With HSE06 on r²SCAN geometries, we obtain for an O atom (bonded to 4 In; 3.35 Å from the defect) at an O vacancy holding one H (charge -1; as H on metal; the missing O was bonded to 2 In and 1 Zn; nearest metals In at 2.0 Å, In at 2.1 Å, Zn at 2.7 Å, Zn at 3.5 Å and In at 3.6 Å) in low-density a-InGaZnO<sub>4</sub> (ρ = 5.53 g/cm³) (remark: such values missed their lab check; a learned potential made the glass; it may ionize in a larger cell; metals trap two of the electrons, and in HSE06 such forms are almost never as stable as charge +1) a ¹⁷O C_Q of 2.68 MHz.